DFT results

Within ωB97M-V//ωB97X-D3(BJ), the gas-phase dissociation Al(tBu)2⁺ → Al(tBu)⁺ + tBu (remark: not checked against measurements) is found to have a dissociation energy D_0 of 2.41 eV.